Simulation summary

MnFeGa4O8 (F-43m), under uniaxial strain of -1.2% in the [110] direction by PET-OMat-S (machine-learned potential) (remark: not the ground state) → total energy per atom referenced to zero strain 0.857 meV/atom, tension-positive uniaxial stress -1.947 GPa